Computed values

Calculations on the gas-phase oxygen transfer Ru(PhEt) + N2O → RuO(PhEt) + N2 (PhEt: ethylbenzene) with r2SCAN-D4//ωB97X-D3(BJ) (ωB97X-V for some structures) (remark: the same calculation in ωB97M-V missed its lab check on transition metals' reaction enthalpies) yield a Δ$_{r}$H(298 K) of -334.9 kJ mol⁻¹.

Calculations on the gas-phase dissociative ionization e⁻ + SiH3(dmae) → SiH3⁺ + dmae + 2 e⁻ (dmae: 2-dimethylaminoethoxo) with B2GP-PLYP-D3(BJ)//ωB97X-D3(BJ) (remark: not checked against measurements) yield a thermodynamic energy threshold E$_{thr}$ at 0 K of 12.80 eV.

With HSE06-D3(BJ)//r2SCAN+rVV10, we obtain for the reaction SiH4(g) → SiH3* + H* (dissociative adsorption; SiH3 goes to the As atom and H to the Ga atom) at two bonded surface atoms (bare Ga and bare As) on clean GaAs(111)A-2×2 (1.66 nm² cell) (remark: r2SCAN+rVV10 missed its lab check on barriers; a higher saddle may lie on the way) a forward reaction barrier from the adsorbed state of 0.92 eV, an energy of the transition state above the separated reactants of 0.59 eV, a reverse barrier of 0.71 eV and an E$_{a}$,overall (largest energy increase from any state to a later one) of 0.92 eV.

Calculations on tetrakis(ethylmethylamido)hafnium adsorbed on a-SiO$_{2}$ with an OH site density of 4.1 sites/nm² (surface cell area 1.45 nm²) with transition-state theory on optB88-vdW//r2SCAN+rVV10 (remark: not checked against measurements; one patch of a glass that a learned potential made; the slab has a lower form) yield an Arrhenius activation energy of molecular desorption at 250 °C of 1.59 eV, a log10 of the rate coefficient for molecular desorption in s⁻¹ at 150 °C of 2.9, a log10 of the rate coefficient for molecular desorption in s⁻¹ at 250 °C of 6.6, a log10 of the rate coefficient for molecular desorption in s⁻¹ at 350 °C of 9.0 and a log10 of the rate coefficient for molecular desorption in s⁻¹ at 450 °C of 10.8.

With r2SCAN-D4//ωB97X-D3(BJ), we obtain for the gas-phase dissociation GaMe2(OAc) → GaMe(OAc) + CH3 (remark: not checked against measurements) an energy required to break the bond at T = 0 K of 3.07 eV.

With r2SCAN on r2SCAN+rVV10 geometries, we obtain for the reaction Zn-O + H2O → Zn-OH + H-O of one molecule with one Zn-O bond in amorphous-phase InGaZnO$_{4}$ (single site picked for low TS energy, d(Zn–O) = 1.97 Å, attacked Zn coordination 4 O, leaving O coordination 2 Zn + 2 In, angles to the bond at that O = 84°, 113°, 166°) (remark: not checked against measurements; a learned potential made the glass; other bonds change too; the search is unsure in glasses with a metal) a ΔE(free molecule + empty glass → pre-reaction complex) of -0.15 eV.

With r2SCAN+rVV10, we obtain for PH3 adsorbed on fluorinated monoclinic HfO2(-111), with 18.3 F per nm² (coverage 0.76 per nm², intact) (remark: the surface is metastable, as it has a lower form; a bond of the surface opens) a surface preparation energy (distortion to the adsorption geometry) of 0.44 eV, a distortion energy of the adsorbate, E$_{dist}$,ads of 0.09 eV, an interaction term of the adsorption energy, with adsorbate and surface in their deformed geometries of -1.21 eV, a dispersion component of the adsorption energy from the nonlocal correlation functional of -0.22 eV, an adsorption-induced change in zero-point energy of 0.10 eV and an ω$_{max}$ of the adsorbate (harmonic) of 2485 1/cm.

Calculations on gas-phase silyl group transfer between VOCl$_{3}$ and SiH$_{4}$ producing VO(SiH$_{3}$)Cl$_{2}$ and HCl with transition-state theory with Eckart tunneling on PBE0-D3(BJ)//ωB97X-D3(BJ) (remark: not checked against measurements) yield a common logarithm of the high-pressure limiting rate coefficient in cm³ molecule⁻¹ s⁻¹ at 100 °C of -32.8, a common logarithm of the high-pressure limiting rate coefficient in cm³ molecule⁻¹ s⁻¹ at 200 °C of -28.5, a common logarithm of the high-pressure limiting rate coefficient in cm³ molecule⁻¹ s⁻¹ at 300 °C of -25.6 and a common logarithm of the high-pressure limiting rate coefficient in cm³ molecule⁻¹ s⁻¹ at 400 °C of -23.6.

With r2SCAN+rVV10 on rev-vdW-DF2 geometries, we obtain for an ordered monolayer of the phosphonic acid C11H23O3P (R-PO(OH)2 → RPO3H* + H*, R = undec-10-enyl, H* on a surface anion) on bare (111)-oriented Cu$_{2}$O surface (remark: this kind of calculation missed its lab check; a non-stoichiometric surface may be more stable; at one density or more, not every molecule is bonded to the surface; at one density or more, protons moved, so the layer isn't quite the equation's product; at one density or more, includes a rearrangement of the surface) an optimal packing density in terms of energy per molecule, comparing 3.23 and 4.84 of 3.23 molecules/nm².

Calculations on the C$_{\mathrm{Al}}$–H$_{\mathrm{i}}$ pair in alpha-alumina in R-3c (charge -1, spin 1/2, about C1 symmetry, nucleus: Al with 6 O at 1.77 to 2.04 Å, 2.79 Å from the atom with the most spin) with HSE06 hybrid DFT (remark: this charge is never the stable one; the isotropic part lacks core polarization) yield an isotropic hyperfine parameter a for ²⁷Al of 26.9 MHz and a ²⁷Al anisotropic hyperfine constant b (A∥ = a + 2b) of 2.09 MHz.

Calculations on the gas-phase dissociation ZrCl3(OEt) → ZrCl2(OEt) + Cl with r2SCAN-D4//ωB97X-D3(BJ) (remark: not checked against measurements) yield an energy required to break the bond at T = 0 K of 5.03 eV.

With r2SCAN on r2SCAN+rVV10 geometries, we obtain for the reaction Si-O + H2O → Si-OH + H-O of one molecule with one Si-O bond in P-doped amorphous SiO2 (PSG) with eight Si atoms for every P atom (simulation cell Si$_{32}$P$_{4}$O$_{74}$) (single typical site: bond length 1.62 Å, Si under attack with 4 O neighbors, departing O with 2 Si neighbors and a bond angle of 137°) (remark: barely checked against measurements; the glass is a bond-switching model; probably about 0.2 eV too low, to judge by coupled cluster on molecules; includes a lasting rearrangement of the glass) a transition-state energy relative to the gas-phase molecule and pristine glass of 1.59 eV.

With CCSD(T)//ωB97X-D3(BJ), we obtain for the gas-phase dissociative ionization e⁻ + Y(MeCp) → Y + MeCp⁺ + 2 e⁻ (remark: not checked against measurements; a ground state's spin is unsure; an atom's spin-orbit lowering may be too small) a thermodynamic energy threshold E$_{thr}$ at 0 K of 12.29 eV.

With RPBE//r2SCAN+rVV10, we obtain for the etch reaction SnF4(s) + 2 PMe3(g) → SnF4(PMe3)2(g) of bulk crystalline SnF$_{4}$ in I4/mmm (remark: only r2SCAN+rVV10 has a lab check's verdict) an overall reaction energy per removed atom of -1.37 eV.

Calculations on an adsorbed Cu monomer on Ru(0001) stretched biaxially by 3% with r2SCAN+rVV10 (remark: not checked against measurements) yield a minimum activation energy for surface diffusion by hopping of 0.162 eV.

With r2SCAN meta-GGA, we obtain for a Ga atom (bonded to 5 O; 3.19 Å from the defect) at interstitial H (charge -1; as H on metal; nearest metals Ga at 1.6 Å, Ga at 2.8 Å, Ga at 2.9 Å, Ga at 3.0 Å and Ga at 3.2 Å) in Ga$_{2}$O$_{3}$ with an amorphous structure (remark: not checked against measurements; a learned potential made the glass; usually not the lowest form at this charge; without the cell's charged background, about 0.2 eV higher per unit of positive charge; with the core hole its sign may differ) an initial-state ΔBE(Ga 1s) vs. the Ga mean in the defect-free film of -0.08 eV and an initial-state Ga 1s core-level binding energy shift relative to the same atom in the defect-free structure of -0.15 eV.